Calculated properties

Within BEEF-vdW, Ti2AlN (R-3m) (remark: doubtful: it includes the strain energy of another functional's geometry) is found to have a heat of formation of -1.1 eV/atom.
Within WC, Al4V3 (No. 71) (remark: doubtful: it includes the strain energy of another functional's geometry) is found to have a heat of formation of -0.1 eV/atom.
Within HSE06 hybrid DFT, Bi3Sc6TeSe2 (No. 12) is found to have an average volume per atom of 24 Å³ per atom.
Within r2SCAN meta-GGA, CsBiTe2 (R3m) (remark: without LO-TO splitting) is found to have a highest Γ-point phonon frequency of 126 cm⁻¹.
CuRb5Sb2 (No. 166) was studied in PET-OMat-S+D3(BJ) (machine-learned potential), where its lowest Γ-point phonon frequency excluding acoustic modes (imaginary reported as negative) equals 33.96 cm⁻¹.
Within DFT (PBEsol), In4GaAs3P2 (No. 160) is found to have a heat of formation of -0.2 eV/atom.
Hf2NbCN2 (Imm2) was studied in HSE06 hybrid DFT (remark: doubtful: it includes the strain energy of another functional's geometry), where its heat of formation equals -1.4 eV/atom.
Al3Ir (No. 13) was studied in r2SCAN meta-GGA, where its average Ir-site bond length (12 nearest neighbors) equals 2.739 angstrom.
Within r2SCAN meta-GGA, YNiAuZn (R3m) is found to have an average volume per atom of 18 Å³ per atom.
In2Li2Se3Te (No. 5) (in the Li2Ga2Se3Te lattice) was studied in DFT (PBEsol), where its static εr equals 10.
Within DFT (PBEsol), Y2Ag2Se3S (Cm) is found to have a static εr of 15.
Within PET-OMAD-S (machine-learned potential), SnAl2ZnN4 (No. 82) is found to have a shear modulus (VRH average) of 84.40 GPa, an E_VRH of 217.0 GPa, an elastic stiffness c11 of 235.3 GPa, an elastic stiffness c12 of 138.8 GPa, an elastic stiffness c13 of 134.1 GPa and an elastic stiffness c33 of 231.1 GPa.